Simulation summary

[r2SCAN] InGaZnO4 with an amorphous structure, Zn atom (bonded to 4 O at 1.90 to 2.19 Å), melt-quench model no. 2, without defects (remark: such values missed their lab check; a learned potential made the glass): quadrupole coupling C_Q of ⁶⁷Zn = -31.8 MHz, field-gradient asymmetry η = 0.63
[r2SCAN] amorphous indium zinc oxide with an atomic In:Zn ratio of 1:3, Zn atom (with a share of the trapped electrons; neighbours O at 1.92, 1.99 and 2.13 Å; nearest metal Zn at 2.39 Å; 1.83 Å from the defect) at an O vacancy holding one H (charge -1; as H on metal; the missing O was bonded to 1 In and 3 Zn; nearest metals Zn at 1.5 Å, Zn at 1.7 Å, Zn at 1.8 Å, Zn at 2.6 Å and Zn at 2.9 Å) (remark: such values missed their lab check; a learned potential made the glass; metals trap two of the electrons, and in HSE06 such forms are almost never as stable as charge +1): quadrupole coupling C_Q of ⁶⁷Zn = 24.8 MHz, field-gradient asymmetry η = 0.67
[r2SCAN] amorphous indium gallium zinc oxide with an atomic ratio of In:Ga:Zn = 1:1:4, Zn atom (bonded to 4 O at 1.93 to 2.06 Å), melt-quench model no. 4, without defects (remark: such values missed their lab check; a learned potential made the glass): quadrupole coupling C_Q of ⁶⁷Zn = -19.6 MHz, field-gradient asymmetry η = 0.61
[LAK on r2SCAN geometries] amorphous indium gallium zinc oxide with an atomic ratio of In:Ga:Zn = 1:1:2, Zn atom (bonded to 4 O; to 5 O without the defect; 2.18 Å from the defect) at an O vacancy holding one H (charge -1; as H on metal; the missing O was bonded to 1 In, 1 Ga and 2 Zn; nearest metals In at 1.7 Å, In at 2.1 Å, Zn at 2.2 Å, Ga at 2.7 Å and Zn at 3.2 Å) (remark: such values missed their lab check; a learned potential made the glass; metals trap two of the electrons, and in HSE06 such forms are almost never as stable as charge +1; includes a lasting rearrangement of the glass): quadrupole coupling C_Q of ⁶⁷Zn = 43.6 MHz
[HSE06 on r2SCAN geometries] amorphous indium zinc oxide with an atomic In:Zn ratio of 2:1, Zn atom (bonded to 4 O at 1.91 to 2.05 Å), melt-quench model no. 1, without defects (remark: such values missed their lab check; a learned potential made the glass): quadrupole coupling C_Q of ⁶⁷Zn = 19.8 MHz
[r2SCAN with semicore states] amorphous indium gallium zinc oxide with an atomic ratio of In:Ga:Zn = 2:2:1, Zn atom (bonded to 4 O at 1.88 to 2.12 Å), melt-quench model no. 2, without defects (remark: such values missed their lab check; a learned potential made the glass; the sign means little, as η is near 1): quadrupole coupling C_Q of ⁶⁷Zn = -23.9 MHz
[LAK on r2SCAN geometries] amorphous indium gallium zinc oxide with an atomic ratio of In:Ga:Zn = 5:1:6, Zn atom (bonded to 4 O; 3.56 Å from the defect) at an O vacancy holding two H (charge 0; as two H on metals; the missing O was bonded to 2 In and 1 Ga; nearest metals Ga at 1.8 Å, In at 2.1 Å, Zn at 3.0 Å, In at 3.2 Å and Zn at 3.4 Å) (remark: such values missed their lab check; a learned potential made the glass; includes a lasting rearrangement of the glass): quadrupole coupling C_Q of ⁶⁷Zn = 18.0 MHz